Computed values

compound	system	functional	remark	energy relative to the stoichiometric interface (O₂ reference at 0 K, uncorrected) [eV per O added]
short-circuited Mo(110)/Pca2_1-ZrO₂(001)/Mo(110) heterostructure	8 cation planes thick, bcc Mo strained to fit the film, abrupt single-domain model, polarization counted from cubic fluorite, with 1 O added for each outermost cation at its top interface, polarized away from the top interface	PBEsol with a finer k-mesh on r2SCAN+rVV10 geometries	not checked against measurements; an energy is sensitive to the k-mesh; includes any change in the interface's reconstruction	-3.78
slab of Pca2_1 Hf₀.₅Zr₀.₅O₂(111) in contact on both sides with the (111) surface of short-circuited iridium electrodes	6 cation planes thick, ordered alloy, fcc Ir strained to fit the film, abrupt single-domain model, polarization counted from cubic fluorite, with 1 O added for each outermost cation at its top interface, polarized toward the top interface	PBEsol on r2SCAN+rVV10 geometries	not checked against measurements; includes any change in the interface's reconstruction	-1.75